First-principles data

crystal, system, method, remark, (-1/-2) double acceptor level below the conduction band [eV]
an interstitial O2 molecule in amorphous InGaZnO4, "at a site beside a void where it rests at charge 0 as a triplet O2 molecule, with O bonded to no metal, and O bonded to no metal", HISS, "a learned potential made the glass; not checked against measurements, and a related check on crystals missed; one site in one model", 0.59